DFT results

| formula | space group | system | method | remark | result |
|---|---|---|---|---|---|
| second intermediate in the aqueous cleavage of the Si-Si bond of Si(SiH3)(NH2)(OH)-SiH3 (a cluster model of silicon with nitrogen) by OH⁻ | - | 3 further explicit waters, etchant at 1 mol/L, associative path; at this point: with the bond broken and a new group on the center | B3LYP-D4/C-PCM | - | Si-Si distance (bond to the leaving group) 4.170 Å |
| single Cr atom on freestanding 1T-TiS2 monolayer with two S vacancies at nearest sites on opposite faces | - | - | RPBE on r2SCAN+rVV10 geometries | the same calculation in r2SCAN+rVV10 missed its lab check; includes a lasting relaxation of the sheet; the empty opening is metastable | energy relative to the free atom (at the transition state for passing through) -1.40 eV; energy relative to an adatom on the pristine sheet (at the transition state for passing through) 1.50 eV |
| amorphous ternary oxide containing gallium and zinc in a mole ratio of 1 to 1 | - | O atom (bonded to 3 Ga at 1.85 to 1.89 Å) (the higher in coupling of 2 such), sample 1, generated by quenching, no defect introduced | r2SCAN meta-GGA | such values missed their lab check; a learned potential made the glass | quadrupole coupling C_Q of ¹⁷O 5.90 MHz; field-gradient asymmetry η 0.06 |
| threefold-coordinated (sp²) amorphous BN | - | reaction B-N + H2 → B-H + H-N of one molecule with one B-N bond, one bond chosen for a low-lying TS, d(B–N) = 1.48 Å, ∠B–N–B = 102° and 143° from this bond, 3 N on the attacked B, 3 B on the leaving N | rev-vdW-DF2 on r2SCAN+rVV10 geometries | the same calculation in r2SCAN+rVV10 missed its lab check on reaction energies; the glass is a bond-switching model; other bonds change too | reaction energy (from the free gas and the empty glass, negative if favourable) -1.51 eV |
| NbPSe | Immm | r²SCAN geometry, a < b < c setting | LAK + Boltzmann transport with a constant mean free path | the same calculation in r2SCAN missed its lab check; so anisotropic that a polycrystal's value can lie far from the mean | apparent carrier density from the size of the mean Hall coefficient at 295 K 1.01 ×10²² cm⁻³; Hall mobility at 295 K per nm of mean free path 2.34 cm²/(V s) |
| amorphous phase of In-Ga-Zn-O with 2:1:2 cation stoichiometry | - | Ga atom (with a share of the trapped electrons; neighbours O at 1.91, 1.99 and 2.05 Å; nearest metal In at 3.09 Å; 1.56 Å from the defect) at an O vacancy holding one H (charge -1; as H on metal; the missing O was bonded to 3 In and 1 Ga; nearest metals Ga at 1.6 Å, In at 2.2 Å, In at 2.4 Å, In at 2.5 Å and Ga at 3.4 Å) | r2SCAN meta-GGA | not checked against measurements; a learned potential made the glass; the structure isn't a minimum in HSE06; it may ionize in a larger cell; metals trap two of the electrons, and in HSE06 such forms are almost never as stable as charge +1; without the cell's charged background, about 0.2 eV higher per unit of positive charge; with the core hole its sign may differ | initial-state Ga 1s binding-energy shift (relative to its element's mean in the defect-free film) 0.06 eV; initial-state Ga 1s binding-energy shift (relative to the same atom without the defect) -0.20 eV |
| bare W(110) slab | - | reaction C4H12NSi* + H2O → C4H13NSi + OH* at a full inhibitor layer of bis(dimethylamino)dimethylsilane (bound by SiMe2(NMe2)2 → SiC4H12N* + C2H6N*; 1.3 per nm²), supercell area of 1.48 nm² | r2SCAN+rVV10 | this method missed its lab check on layers' densities and losses; the products lie above the transition state | activation barrier (from the adsorbed state) 0.28 eV; transition-state energy (relative to the separated reactants) -0.08 eV |
| rocksalt-TiC(001)/fcc-Ir(111) interface | - | bottom-to-top order, 11:16 surface-cell match, maximum strain 1%, 4° twist between close-packed rows of successive crystals | r2SCAN meta-GGA | this method missed its lab check; an idealized interface | work of adhesion (between the lower TiC and the upper Ir) 2.94 J/m² |
| a free-standing (100) film of 8 cation layers cut from rock salt (Fm-3m) MgO | - | 2×2 cell, with 2 HCl taken up on each face per 35 Å² cell | r2SCAN+rVV10 | not checked against measurements; sensitive to the arrangement of H | spacing between cation layers 1 and 2 (counted from the face with the higher vacuum level) 2.180 Å; spacing between cation layers 2 and 3 (counted from the face with the higher vacuum level) 2.082 Å; spacing between cation layers 3 and 4 (counted from the face with the higher vacuum level) 2.097 Å; spacing between cation layers 4 and 5 (counted from the face with the higher vacuum level) 2.093 Å; spacing between cation layers 5 and 6 (counted from the face with the higher vacuum level) 2.097 Å; spacing between cation layers 6 and 7 (counted from the face with the higher vacuum level) 2.089 Å |
| D1a Ni4W | - | r²SCAN geometry | r2SCAN+SOC + Boltzmann transport with a constant relaxation time | the same calculation in r2SCAN missed its lab check on Hall coefficients for a constant mean free path | ordinary weak-field Hall coefficient at 295 K (negative if electron-like) (field along a) 4.33 ×10⁻¹⁰ m³/C; ordinary weak-field Hall coefficient at 295 K (negative if electron-like) (field along c) 2.40 ×10⁻¹⁰ m³/C; ordinary weak-field Hall coefficient at 295 K (negative if electron-like) (averaged over directions) 3.69 ×10⁻¹⁰ m³/C |
| HF/a-HfO2 (coverage 5.0 nm⁻², clean starting surface) | - | cell area 1.20 nm² | r2SCAN+rVV10 | a rebuilt layer, which a real surface needn't reach; one patch of a glass that a learned potential made | mean Bader charge before the modification (surface Hf bonded to 2 F of the added atoms) 2.65 e; mean Bader charge after the modification (surface Hf bonded to 2 F of the added atoms) 2.79 e; mean length of the intact back bonds to O before the modification (surface Hf bonded to 2 F of the added atoms) 2.052 Å; mean length of the intact back bonds to O after the modification (surface Hf bonded to 2 F of the added atoms) 2.154 Å |
| a-InGaZnO4 obtained at a quenching rate of 3 K ps⁻¹ | - | Zn atom (bonded to 4 O; 3.58 Å from the defect) at an O vacancy holding two H (charge +2; as one H on metal and a hydroxyl; the missing O was bonded to 2 In and 1 Ga; nearest metals Ga at 1.9 Å, In at 2.0 Å, In at 2.3 Å, Ga at 3.3 Å and Zn at 3.6 Å) | r2SCAN meta-GGA | such values missed their lab check; a learned potential made the glass | quadrupole coupling C_Q of ⁶⁷Zn 30.7 MHz; field-gradient asymmetry η 0.88 |